{"compound": "an O vacancy in amorphous InGaZnO4 (cooled at 270 K/ps)", "system": "168-atom sample no. 3", "method": "r2SCAN + transition-state theory", "remark": "a learned potential made the glass; not checked against measurements; corrected for the glass's own relaxation", "log10 of the defect's diffusivity in cm²/s (at 100 °C, Fermi level at the conduction band minimum, with trapping at charge 0)": -20.4, "log10 of the defect's diffusivity in cm²/s (at 200 °C, Fermi level at the conduction band minimum, with trapping at charge 0)": -16.5, "log10 of the defect's diffusivity in cm²/s (at 300 °C, Fermi level at the conduction band minimum, with trapping at charge 0)": -13.9, "log10 of the defect's diffusivity in cm²/s (at 400 °C, Fermi level at the conduction band minimum, with trapping at charge 0)": -12.2}